First-principles data

* orthorhombic Li3MgHf12N16 (No. 71): DFT-r2SCAN 633 nm reflectivity contrast between light polarizations 60 points, imaginary part of the interband dielectric function averaged over 800–2500 nm 4.6, average C_abs/V of a small sphere in water (λ = 700–1350 nm) 17.1 μm² per μm³, average C_abs/V of a small sphere in water (λ = 400–700 nm) 21.7 μm² per μm³
* trigonal BaCaIn4As2P2 (No. 164): r2SCAN+rVV10 average volume per atom 27 Å³ per atom
* (H3O)2TeCl6 (R-3): HSE06 with spin-orbit coupling where it matters, at 300 K hole density-of-states effective mass (HSE06) 4.23 m₀
* tetragonal Sr8Be2GeSi5B4O28 (No. 81): DFT-r2SCAN calculated band gap Eg 5.2 eV
* tetragonal Mg2Hg (No. 129): revTPSS density ρ 6.31 g cm⁻³, D(EF) 0.44 per eV per atom
* PbBi2MgTi2O9 (P1): DFT-HSE06 enthalpy of formation -2.2 eV per atom
* Mg2Si5As8 (P-4), (101) surface: DFT-r2SCAN γ_surf 0.5 J m⁻²
* Tl2HgS4 (P-42m): r2SCAN+rVV10 magnetic moment 0.0 μ_B/atom
* hexagonal TiMo3N4 (No. 187): Meep, on r2SCAN (remark: a lower bound) wire-grid extinction ratio (ER) at λ = 365 nm 67.6 dB
* monoclinic (NO2)B2F7 (No. 5): r2SCAN+rVV10 enthalpy of formation -2.3 eV per atom
* phenakite-type Be2GeO4: DFT-HSE06 calculated band gap Eg 6.2 eV
* trigonal ThSiH2 (No. 156): DFT-r2SCAN magnetic moment 0.0 μ_B/atom